Task: estimate the r2SCAN+rVV10 result for the reaction OH* + aniline → NHPh* + H2O on wurtzite CoO(0001) with 5.7 bridging OH per nm² (a model of cobalt's native oxide) (1.40 nm² cell) (remark: not checked against measurements).
Answer: reaction energy from the separated reactants to the adsorbed products -0.79 eV, overall energy change of reaction from isolated reactants to isolated products 0.09 eV and ΔE_des (gaseous product) 0.88 eV

Q: What does r2SCAN give for an O2 molecule at an interstitial site in amorphous InGaZnO with an In:Ga:Zn ratio of 1:1:4 (charge -1, as a superoxide ion, with O bonded to Zn at 2.16 Å, In at 2.41 Å, and O bonded to Zn at 2.01 Å) (remark: a learned potential made the glass)?
A: The O–O bond length is 1.322 Å, the wavenumber of the highest harmonic normal mode of the defect in a frozen host is 1182 1/cm and the mean q_Bader of that O is -0.39 e.

Q: What does optB88-vdW//rev-vdW-DF2 give for star-C4 adsorbed on Si-terminated IrSi(011) (axes b < a < c) (star-C4: three bare carbon atoms around a fourth) (remark: the same calculation in rev-vdW-DF2 missed its lab check)?
A: The ΔE_form (ref. CH4(g) and H2(g)) is 8.98 eV.

Task: estimate the rev-vdW-DF2 result for Al(Me-amd)(CH3)2 adsorbed on Ru(0001) (Me-amd: N,N'-dimethylacetamidinate) (remark: a bond is so stretched that an adsorbate may be little more than its pieces; some starts fell apart, so it may be short-lived).
Answer: ΔE_ZPE upon adsorption -0.01 eV, sum of net atomic Bader charges over the adsorbate 0.07 e, work function shift on adsorption at 1 adsorbate per 1.02 nm² -1.44 eV and highest adsorbate normal-mode frequency (harmonic approximation) 3042 1/cm

Task: estimate the harmonic transition-state theory on rev-vdW-DF2 result for the reaction cyclo[CH(CH2CH3)CH2CH2CH2CH2]* → cyclo[C(CH2CH3)CH2CH2CH2CH2]* + H* on Mo(110) (remark: this method missed its lab check on barriers).
Answer: log10 of the forward rate constant in s⁻¹ at 200 °C 5.2, log10 of the forward rate constant in s⁻¹ at 300 °C 6.4, log10 of the forward rate constant in s⁻¹ at 400 °C 7.2, log10(k_rev/s⁻¹) at 300 °C, per site at unit coverages 3.9 and log10 of the reactive sticking probability at 300 °C -3.6

Task: estimate the r2SCAN+rVV10 result for indium cluster containing 4 atoms, supported on aluminum(111) (most favorable stacked or standing-up configuration).
Answer: r_min(In-In) within the cluster 3.05 Å, d_min(Al_surf) 2.77 Å, net Hirshfeld spin moment of the cluster 0.0 μ_B and metal–support adhesion energy of the whole cluster, with the free cluster held in its adsorbed shape (positive if bound) 5.34 eV

Task: estimate the ωB97M-V//ωB97X-D3(BJ) result for gaseous RuCp(dmpd) (name: (cyclopentadienyl)(2,4-dimethylpentadienyl)ruthenium) (remark: not checked against measurements; the ion is at best metastable).
Answer: EA (adiabatic, to the rearranged anion) -0.50 eV and anion vertical detachment energy (after anion rearrangement) 1.15 eV

Q: What does r2SCAN + Boltzmann transport with a constant relaxation time give for Sc2Pt3Si2 in Pbam (geometry optimized at the r²SCAN level, axis convention c < a < b) (remark: this method missed its lab check on Hall coefficients for a constant mean free path; the mean Hall coefficient's sign depends on the scattering that is assumed; so anisotropic that a polycrystal's value can lie far from the mean)?
A: The ordinary Hall coefficient for B ∥ a and ω_cτ ≪ 1 at 295 K (R_H < 0 for electrons) is 20.2 ×10⁻¹⁰ m³/C, the ordinary R_H at 295 K (H ∥ b, low-field limit, negative if electron-like) is -10.2 ×10⁻¹⁰ m³/C, the low-field ordinary R_H (295 K, H ∥ c) is -6.33 ×10⁻¹⁰ m³/C and the ordinary ⟨R_H⟩ (295 K, B → 0, orientation average) is 1.20 ×10⁻¹⁰ m³/C.

Task: estimate the r2SCAN on r2SCAN+rVV10 geometries result for an O atom (in CO2; bonded to C, and to Si of the surface) of reacted CO2 (turned into C2H3O2 (with CH3 from the slab, on Si)) on CH3-functionalized a-SiO2 with 4.1 Si-CH3 sites per nm² (coverage 0.69 × 10¹⁴ cm⁻²) (remark: one small patch, and a learned potential made the glass; other products may be lower).
Answer: ground-state Bader charge of O -1.38 e, q_Bader(O) with the core hole (hole charge included) -0.78 e and Bader electrons gained by the adsorbate upon core-hole creation (overestimates the charge transfer) 0.38

Q: What does rev-vdW-DF2//r2SCAN+rVV10 give for the reaction H* + H* → H2(g) (recombinative desorption) at the two atoms of one dimer (Ge-H and Sn-H) on otherwise Cl-covered Ge(001)-2×1 (2.56 nm² cell) (remark: not checked against measurements; the surface rearranged as it relaxed)?
A: The overall reaction energy, products separated is 0.51 eV, the ΔE_r to the adsorbed product state, prior to desorption is 0.41 eV and the desorption energy of the volatile product is 0.11 eV.

Q: What does r2SCAN give for an O atom (bonded to 1 In and 3 Zn; 3.09 Å from the defect) at interstitial H (charge -1; as H on metal; nearest metals Zn at 1.7 Å, Zn at 1.7 Å, Zn at 2.6 Å, Zn at 2.6 Å and Zn at 2.7 Å) in amorphous ternary oxide containing indium and zinc in a mole ratio of 1 to 3 (remark: such values missed their lab check; a learned potential made the glass; usually not the lowest form at this charge)?
A: The oxygen-17 quadrupolar coupling C_Q is -1.76 MHz and the asymmetry parameter η of the electric field gradient tensor is 0.87.

Task: estimate the ωB97X-D3(BJ) result for gaseous MoO2(acac)2⁻ (doublet, anion of: bis(acetylacetonato)dioxomolybdenum).
Answer: zero point energy (ZPE) 6.318 eV

Q: What does RPBE give for a tungsten dopant on an aluminum site in theta-CuAl2 (remark: not checked against measurements)?
A: The V_rel is -3.9 Å^3, the strain derivative of the formation energy under tensile biaxial strain in the (001) plane is 0 meV/% and the ∂E_form/∂ε for [100] uniaxial loading with free lateral relaxation, tensile strain positive is 0 meV/%.

Q: What does PBEsol ΔSCF on r2SCAN+rVV10 geometries give for a Cl atom (bonded to Hf; one of 2 alike) of intact adsorbed HfCl4 on bare CoSi2(111) slab whose topmost trilayer is Si–Co–Si (coverage 0.91 × 10¹⁴ cm⁻²) (remark: not checked against measurements; at best metastable, as a reacted form is lower)?
A: The BE(Cl 2p3/2) + Φ(adsorbate-free surface) − BE(Cl 2p3/2, Cl bonded to Hf in HfCl4 gas) is -2.61 eV.

Task: estimate the r2SCAN+rVV10 result for XeF2 adsorbed on bare Si(100), with buckled dimers (p(2×2)) (coverage 0.85 per nm², reacted: split into Xe (unbound) and 2 × F (on Si), 2 Xe-F bonds opened).
Answer: Bader net charge of the original adsorbate -1.72 e and shift in the local vacuum level above the surface upon adsorption 0.04 eV

Task: estimate the HSE06 ΔSCF on r2SCAN geometries result for a Zn atom (neighbours O at 1.99, 2.01, 2.10 and 2.11 Å; H at 1.82 Å; nearest metal Zn at 2.92 Å; 1.82 Å from the defect) at interstitial H (charge -1; as H on metal; nearest metals Zn at 1.8 Å, In at 1.9 Å, Zn at 2.8 Å, Ga at 3.0 Å and Zn at 3.2 Å) in amorphous In-Ga-Zn oxide (In:Ga:Zn = 1:2:1) (remark: not checked against measurements; a learned potential made the glass; usually not the lowest form at this charge; includes a lasting rearrangement of the glass; without the cell's charged background, about 0.2 eV higher per unit of positive charge).
Answer: Zn 2p binding energy relative to the average for zinc in the defect-free film -0.52 eV

Task: estimate the HSE06 + Boltzmann transport with a constant mean free path result for Ni4Au2Si7 in C2/m (r²SCAN geometry, b < c < a setting) (remark: the same calculation in r2SCAN missed its lab check; so anisotropic that a polycrystal's value can lie far from the mean).
Answer: ordinary ⟨R_H⟩ (295 K, B → 0, orientation average) 8.35 ×10⁻¹⁰ m³/C

Task: estimate the ωB97M-V//ωB97X-D3(BJ) result for gaseous SiF(OH)3 (name: fluorotrihydroxysilane).
Answer: weight of O-centered 2p orbitals in the vertical-ionization hole orbital 95 % and root-mean-square orbital radius r_rms of the electron removed by vertical ionization 1.7 Å

Q: What does r2SCAN+rVV10 give for V- and N-doped o-Hf0.5Zr0.5O2 (Pca2₁), V on 6.25% of cation sites and N on 3.12% of anion sites (stress-free, Hf15Zr15V2O62N2 SQS supercell, one configuration) (remark: not checked against measurements)?
A: The Hill-averaged bulk modulus is 192 GPa and the Hill-averaged shear modulus is 104 GPa.

Q: What does LAK on r2SCAN geometries give for an O atom (bonded to 1 In and 3 Zn; 3.89 Å from the defect) at an O vacancy (charge +2; the missing O was bonded to 3 In and 2 Zn; nearest metals Zn at 2.2 Å, In at 2.4 Å, In at 2.4 Å, Zn at 2.4 Å and In at 2.6 Å) in amorphous ternary oxide containing indium and zinc in a mole ratio of 1 to 2 (remark: such values missed their lab check; a learned potential made the glass)?
A: The oxygen-17 quadrupolar coupling C_Q is -2.90 MHz.

Q: What does ωB97M-V//PBE0-D3(BJ) give for the gas-phase reaction CH2CHNH2 → CH2CNH + H2 (remark: not checked against measurements)?
A: The ΔH_rxn at 298 K is 131.4 kJ/mol.

Task: estimate the r2SCAN result for the vacancy–nitrogen complex (V_O–N_O) in sinoite (Si2N2O) (charge -1, Cs symmetry, local vibrational mode: the 2nd highest of 2, in a phonon gap) (remark: its lab check passed, but had no case like this; the structure may be metastable in r2SCAN; may lie within the host's longitudinal optical band).
Answer: harmonic vibrational frequency 795 1/cm and harmonic wavenumber after ¹⁴N → ¹⁵N isotopic substitution at the defect N atom 791 1/cm

Q: What does r2SCAN + SOC + Boltzmann transport with a constant mean free path give for 1T-Nb2CS2 in P-3m1 (r2SCAN-relaxed structure) (remark: the same calculation in r2SCAN missed its lab check; without dispersion, so weakly bound layers or chains may lie too far apart; so anisotropic that a polycrystal's value can lie far from the mean; numerically unsure, as it hardly conducts in one direction)?
A: The ordinary Hall coefficient for B ∥ a and ω_cτ ≪ 1 at 295 K (R_H < 0 for electrons) is -3.49 ×10⁻¹⁰ m³/C, the low-field ordinary R_H (295 K, H ∥ c) is -6.23 ×10⁻¹⁰ m³/C and the ordinary ⟨R_H⟩ (295 K, B → 0, orientation average) is -4.41 ×10⁻¹⁰ m³/C.

Q: What does ωB97M-V/SMD//B3LYP-D4 give for the first transition state in the aqueous cleavage of the Si-O bond of Si(OH)2F-OSiH3 (a cluster model of SiO2) by water (helped by HF) (3 further explicit waters, etchant at 1 mol/L, associative path; at this point: Si-O forms and H transfer)?
A: The Si-O WBO (bond to leaving group) is 0.68, the IAO-derived charge of the silicon center is 1.92 e, the IAO charge q(O) of the leaving atom is -1.03 e and the Wiberg bond index of the forming Si–O bond is 0.38.

Q: What does ωB97M-V//ωB97X-D3(BJ) give for the gas-phase dissociation SeF6⁺ (in loosely held pieces) → SeF5 + F⁺ (remark: not checked against measurements)?
A: The ΔE_diss(0 K) is 6.77 eV.

Task: estimate the ωB97X-D3(BJ) result for the post-reaction complex of the ligand exchange TiCl4 + AlI3 → TiCl3I + AlClI2 in the gas phase (singlet state).
Answer: Al–Cl distance (bond formed in the reaction) 2.22 Å and MBO of the Al–Cl bond that forms in the reaction 0.74

Task: estimate the r2SCAN with HSE06 band edges result for a chlorine dopant on an arsenic site in ZB GaAs (chemical potentials referenced to the elemental phases) (remark: not checked against measurements).
Answer: midgap formation energy 0.85 eV and ground-state defect charge for E_F − E_V = E_g/2 2 e

Task: estimate the r2SCAN on r2SCAN+rVV10 geometries result for a C atom (bonded to 2 O, and to O of the surface) of intact adsorbed CO2 on bare MgO (100) substrate (coverage 0.71 × 10¹⁴ cm⁻²).
Answer: ground-state Bader charge of C 2.17 e

Q: What does HSE06 give for a nitrogen interstitial in rhombohedral YOF in R-3m?
A: The closest nitrogen–oxygen distance, charge state +3 is 1.26 Å, the closest nitrogen–oxygen distance, charge state +2 is 1.36 Å, the closest nitrogen–oxygen distance, charge state +1 is 1.47 Å and the closest nitrogen–oxygen distance, charge state -1 is 1.46 Å.

Task: estimate the r2SCAN result for an interstitial O2 molecule in amorphous In-Ga oxide (In:Ga = 3:1) (at a site beside a void where it rests at charge 0 as a triplet O2 molecule, with O bonded to no metal, and O bonded to In at 2.49 Å, Fermi level at the conduction band minimum, against O2 gas) (remark: a learned potential made the glass; not checked against measurements, and a related check on crystals missed; without dispersion; one site in one model; in a larger cell the conduction band may take its electrons).
Answer: ΔE_f (charge -1) 0.65 eV

Task: estimate the r2SCAN ΔSCF result for a sulfur dopant on a silicon site in 4H-SiC in P63mc (4H polytype, charge +2, on the Si site with 4 C at 1.88 to 1.89 Å, atom: S with 4 C at 1.80 Å, part of the defect) (remark: such values missed their lab check, which had only other elements).
Answer: S 2p binding energy minus that of sulfur substituting for carbon in charge state +2 3.14 eV, initial-state component of the S 2p XPS chemical shift, referenced to sulfur substituting for carbon in the +2 charge state 3.34 eV and S 2p XPS shift due to final-state effects (referenced to sulfur substituting for carbon in the +2 charge state) -0.20 eV

Task: estimate the HSE06 + Boltzmann transport with a constant mean free path result for LiMgAuSn in F-43m (r2SCAN-relaxed structure) (remark: not checked against measurements; the lattice has imaginary phonons at 295 K in one or more functionals).
Answer: transverse ordinary magnetoresistance Δρ/ρ_0 (three-axis mean, B × mean free path = 100 T·nm) 2.1 %, transverse ordinary magnetoresistance Δρ/ρ_0 (three-axis mean, B × mean free path = 1000 T·nm) 68 %, longitudinal orbital MR ratio [ρ(B) − ρ(0)]/ρ(0) at Bℓ = 100 T nm, three-axis mean 1.8 % and longitudinal orbital MR ratio [ρ(B) − ρ(0)]/ρ(0) at Bℓ = 1000 T nm, three-axis mean 26 %